First-principles data

[r2SCAN meta-GGA] TiAgAl in P63/mmc: lowest zone-center optical phonon frequency (negative if imaginary) = 82.43 cm⁻¹